Calculated properties

At the DFT-r2SCAN level, YAu2Ge2 (I4/mmm) shows an electrons per atom (filled shells, Y 4d) of 2.1, a band centre from the Fermi level (filled shells, Y 4d) of -2.81 eV, an electrons per atom (filled shells, Au 5d) of 9.6, a band centre from the Fermi level (filled shells, Au 5d) of -5.51 eV, an electrons per atom (filled shells, Ge 4s) of 1.4 and a band centre from the Fermi level (filled shells, Ge 4s) of -9.62 eV.
According to DFT-r2SCAN, Ti₂AlC (No. 160) has an electrons per atom (filled shells, Ti 3d) of 2.8, a band centre from the Fermi level (filled shells, Ti 3d) of -2.22 eV, an electrons per atom (filled shells, Al 3p) of 2.3, a band centre from the Fermi level (filled shells, Al 3p) of -2.60 eV, an electrons per atom (filled shells, C 2p) of 3.3 and a band centre from the Fermi level (filled shells, C 2p) of -3.48 eV.
According to DFT-r2SCAN, BaYCo₄P₄ (No. 123) has an electrons per atom (filled shells, Ba 5p) of 6.0, a band centre from the Fermi level (filled shells, Ba 5p) of -13.73 eV, an electrons per atom (filled shells, Y 4d) of 2.3, an electrons per atom (filled shells, Co 3d) of 8.0, a band centre from the Fermi level (filled shells, Co 3d) of -2.30 eV and an electrons per atom (filled shells, P 3p) of 3.9.
At the DFT-r2SCAN level, Cu₇Ga (No. 225) shows an electrons per atom (filled shells, Cu 3d) of 9.8, a band centre from the Fermi level (filled shells, Cu 3d) of -3.17 eV, an electrons per atom (filled shells, Ga 4s) of 1.4, a band centre from the Fermi level (filled shells, Ga 4s) of -7.33 eV, an electrons per atom (filled shells, Ga 4p) of 2.9 and a band centre from the Fermi level (filled shells, Ga 4p) of -4.28 eV.
According to DFT-r2SCAN, AuTi₃N₂ (No. 194) has an electrons per atom (filled shells, Au 5d) of 9.6, a band centre from the Fermi level (filled shells, Au 5d) of -4.93 eV, an electrons per atom (filled shells, Ti 3d) of 2.6, a band centre from the Fermi level (filled shells, Ti 3d) of -3.16 eV, an electrons per atom (filled shells, N 2p) of 4.2 and a band centre from the Fermi level (filled shells, N 2p) of -5.73 eV.
According to DFT-r2SCAN, SrAg₂BSe₄ (No. 23) has an electrons per atom (filled shells, Ag 4d) of 9.8, a band centre from the Fermi level (filled shells, Ag 4d) of -4.05 eV, an electrons per atom (filled shells, B 2p) of 2.3, an electrons per atom (filled shells, Se 4p) of 4.7 and a band centre from the Fermi level (filled shells, Se 4p) of -2.78 eV.
At the r2SCAN+rVV10 level, Rb₈Au₃OBr₃ (No. 166) shows an electrons per atom (filled shells, Br 4p) of 5.8 and a band centre from the valence band top (filled shells, Br 4p) of -2.97 eV.
According to DFT-r2SCAN, Y₂RuIn₃ (No. 194) has an electrons per atom (filled shells, In 5p) of 2.3 and a band centre from the Fermi level (filled shells, In 5p) of -2.89 eV.
According to DFT-r2SCAN, Ca₂LaBiO₆ (No. 14) has an electrons per atom (filled shells, La 5d) of 1.2, a band centre from the valence band top (filled shells, La 5d) of -2.14 eV, an electrons per atom (filled shells, La 4f) of 0.3, a band centre from the valence band top (filled shells, La 4f) of -1.08 eV, an electrons per atom (filled shells, Bi 6s) of 1.0 and a band centre from the valence band top (filled shells, Bi 6s) of -8.05 eV.
According to DFT-r2SCAN, InGeF₇ (No. 4) has an electrons per atom (filled shells, In 5s) of 0.4, a band centre from the valence band top (filled shells, In 5s) of -5.01 eV, an electrons per atom (filled shells, In 5p) of 0.5, a band centre from the valence band top (filled shells, In 5p) of -3.33 eV, an electrons per atom (filled shells, Ge 4s) of 0.5 and a band centre from the valence band top (filled shells, Ge 4s) of -7.09 eV.
At the DFT-r2SCAN level, Ra₃UO₆ (No. 14) shows an electrons per atom (filled shells, U 6d) of 1.8, a band centre from the valence band top (filled shells, U 6d) of -2.72 eV, an electrons per atom (filled shells, U 5f) of 2.5, a band centre from the valence band top (filled shells, U 5f) of -1.57 eV, an electrons per atom (filled shells, O 2p) of 5.0 and a band centre from the valence band top (filled shells, O 2p) of -1.62 eV.
According to DFT-r2SCAN, Pd₁₄AuSn (No. 38) has an electrons per atom (filled shells, Pd 4d) of 9.3, a band centre from the Fermi level (filled shells, Pd 4d) of -2.44 eV, an electrons per atom (filled shells, Au 5d) of 9.7, a band centre from the Fermi level (filled shells, Au 5d) of -4.51 eV, an electrons per atom (filled shells, Sn 5s) of 1.3 and a band centre from the Fermi level (filled shells, Sn 5s) of -8.19 eV.
At the r2SCAN+U+rVV10 level, KCdVBr₆ (No. 15) shows an electrons per atom (filled shells, K 3p) of 6.0, a band centre from the valence band top (filled shells, K 3p) of -12.15 eV, an electrons per atom (filled shells, Cd 4d) of 10, a band centre from the valence band top (filled shells, Cd 4d) of -7.20 eV, an electrons per atom (filled shells, V 3d) of 3.4 and a band centre from the valence band top (filled shells, V 3d) of -1.54 eV.
According to DFT-r2SCAN, Ce₂Co₃Si₅ (No. 72) has an electrons per atom (filled shells, Si 3p) of 2.7 and a band centre from the Fermi level (filled shells, Si 3p) of -3.66 eV.
According to DFT-r2SCAN, LaGeS3 (Pna21) has an electrons per atom (filled shells, La 5d) of 1.6, an electrons per atom (filled shells, La 4f) of 0.2, a band centre from the Fermi level (filled shells, La 4f) of -2.42 eV, an electrons per atom (filled shells, Ge 4s) of 1.5, a band centre from the Fermi level (filled shells, Ge 4s) of -8.43 eV and an electrons per atom (filled shells, Ge 4p) of 2.1.
At the DFT-r2SCAN level, K₃Cu₂Cl₉ (No. 164) shows an electrons per atom (filled shells, K 3p) of 6.0, a band centre from the valence band top (filled shells, K 3p) of -11.54 eV, an electrons per atom (filled shells, Cu 3d) of 9.2, a band centre from the valence band top (filled shells, Cu 3d) of -3.22 eV, an electrons per atom (filled shells, Cl 3p) of 5.5 and a band centre from the valence band top (filled shells, Cl 3p) of -1.63 eV.
At the r2SCAN+rVV10 level, Ba₄RhAgZn₂ (No. 187) shows an electrons per atom (filled shells, Zn 3d) of 10 and a band centre from the Fermi level (filled shells, Zn 3d) of -7.43 eV.
At the r2SCAN+rVV10 level, ordered Ba₂.₅Sr₂.₅Bi₃ (No. 38) shows an electrons per atom (filled shells, Ba 5p) of 6.0, a band centre from the Fermi level (filled shells, Ba 5p) of -14.25 eV, an electrons per atom (filled shells, Bi 6s) of 1.8, a band centre from the Fermi level (filled shells, Bi 6s) of -10.42 eV, an electrons per atom (filled shells, Bi 6p) of 4.9 and a band centre from the Fermi level (filled shells, Bi 6p) of -1.93 eV.
At the DFT-r2SCAN level, RbAcNb2O7 (P4/mmm) shows an electrons per atom (filled shells, Nb 4d) of 2.5, a band centre from the valence band top (filled shells, Nb 4d) of -3.79 eV, an electrons per atom (filled shells, O 2p) of 4.8 and a band centre from the valence band top (filled shells, O 2p) of -2.34 eV.
At the DFT-r2SCAN level, Sc₃GaO (No. 12) shows an electrons per atom (filled shells, Sc 3d) of 1.7, a band centre from the Fermi level (filled shells, Sc 3d) of -2.00 eV, an electrons per atom (filled shells, Ga 4s) of 1.3, a band centre from the Fermi level (filled shells, Ga 4s) of -6.46 eV, an electrons per atom (filled shells, Ga 4p) of 2.8 and a band centre from the Fermi level (filled shells, Ga 4p) of -1.89 eV.
At the r2SCAN+rVV10 level, La₄SnTe₂Se (No. 10) shows an electrons per atom (filled shells, La 5d) of 2.1, a band centre from the Fermi level (filled shells, La 5d) of -2.76 eV, an electrons per atom (filled shells, La 4f) of 0.2, a band centre from the Fermi level (filled shells, La 4f) of -1.98 eV, an electrons per atom (filled shells, Sn 5s) of 1.3 and a band centre from the Fermi level (filled shells, Sn 5s) of -7.00 eV.
According to DFT-r2SCAN, CaIrGaAl (No. 36) has an electrons per atom (filled shells, Ir 5d) of 8.3, a band centre from the Fermi level (filled shells, Ir 5d) of -2.78 eV, an electrons per atom (filled shells, Ga 4s) of 1.2, a band centre from the Fermi level (filled shells, Ga 4s) of -6.64 eV, an electrons per atom (filled shells, Ga 4p) of 2.4 and a band centre from the Fermi level (filled shells, Ga 4p) of -3.03 eV.
According to r2SCAN+rVV10, Ba₃LaS₄ (No. 13) has an electrons per atom (filled shells, Ba 5p) of 6.0, a band centre from the Fermi level (filled shells, Ba 5p) of -14.22 eV, an electrons per atom (filled shells, La 5d) of 2.0, an electrons per atom (filled shells, La 4f) of 0.2, a band centre from the Fermi level (filled shells, La 4f) of -3.37 eV and an electrons per atom (filled shells, S 3p) of 5.2.
At the r2SCAN+rVV10 level, K₂CrNpTe₄ (No. 10) shows an electrons per atom (filled shells, K 3p) of 6.0, a band centre from the Fermi level (filled shells, K 3p) of -14.76 eV, an electrons per atom (filled shells, Cr 3d) of 4.7, a band centre from the Fermi level (filled shells, Cr 3d) of -2.50 eV, an electrons per atom (filled shells, Np 6d) of 2.1 and an electrons per atom (filled shells, Np 5f) of 4.2.
At the DFT-r2SCAN level, Ba₃Rh₆PtB₂ (No. 166) shows an electrons per atom (filled shells, B 2p) of 2.3 and a band centre from the Fermi level (filled shells, B 2p) of -3.98 eV.
According to DFT-r2SCAN, Sr₂YAlS₅ (No. 36) has an electrons per atom (filled shells, Y 4d) of 1.8, an electrons per atom (filled shells, Al 3p) of 1.7, an electrons per atom (filled shells, S 3p) of 5.0 and a band centre from the valence band top (filled shells, S 3p) of -1.62 eV.
According to DFT-r2SCAN, BaScPd₂Ga₂ (No. 164) has an electrons per atom (filled shells, Ga 4s) of 1.4, a band centre from the Fermi level (filled shells, Ga 4s) of -6.27 eV, an electrons per atom (filled shells, Ga 4p) of 2.5 and a band centre from the Fermi level (filled shells, Ga 4p) of -2.22 eV.
According to r2SCAN+U, CrPaF₆ (No. 139) has an electrons per atom (filled shells, F 2p) of 5.5 and a band centre from the valence band top (filled shells, F 2p) of -6.73 eV.
According to DFT-r2SCAN, La₃Pd₂Ge₃ (No. 63) has an electrons per atom (filled shells, La 5d) of 2.0, a band centre from the Fermi level (filled shells, La 5d) of -2.22 eV, an electrons per atom (filled shells, La 4f) of 0.2, a band centre from the Fermi level (filled shells, La 4f) of -1.53 eV, an electrons per atom (filled shells, Pd 4d) of 9.2 and a band centre from the Fermi level (filled shells, Pd 4d) of -3.28 eV.
According to DFT-r2SCAN, PtCu2Au (P4/mmm) has an electrons per atom (filled shells, Pt 5d) of 9.3, a band centre from the Fermi level (filled shells, Pt 5d) of -2.78 eV, an electrons per atom (filled shells, Cu 3d) of 9.8, a band centre from the Fermi level (filled shells, Cu 3d) of -2.27 eV, an electrons per atom (filled shells, Au 5d) of 9.7 and a band centre from the Fermi level (filled shells, Au 5d) of -4.72 eV.
At the DFT-r2SCAN level, CaIr₂P₂ (No. 154) shows an electrons per atom (filled shells, Ir 5d) of 8.0, a band centre from the valence band top (filled shells, Ir 5d) of -3.71 eV, an electrons per atom (filled shells, P 3p) of 3.7 and a band centre from the valence band top (filled shells, P 3p) of -5.03 eV.
According to DFT-r2SCAN, ordered Hf₀.₅Ti₀.₅W₇ (No. 65) has an electrons per atom (filled shells, Hf 5d) of 3.3, a band centre from the Fermi level (filled shells, Hf 5d) of -2.25 eV, an electrons per atom (filled shells, Ti 3d) of 2.9, a band centre from the Fermi level (filled shells, Ti 3d) of -1.60 eV, an electrons per atom (filled shells, W 5d) of 4.9 and a band centre from the Fermi level (filled shells, W 5d) of -2.74 eV.